Computed values

aqueous [Ti(C7H4O3)(OH)4]²⁻, octahedral, singlet, ligand bound by 1 carboxyl O and 1 phenolic O; ligand, in any protonation state: salicylate by ωB97M-V/SMD//B3LYP-D4 with no outer waters → Wiberg bond order from Ti to the ligand's phenolic O 0.57, Wiberg bond order from Ti to the ligand's carboxyl O 0.39, lowest Wiberg bond order from Ti to hydroxide 0.69, highest Wiberg bond order from Ti to hydroxide 0.75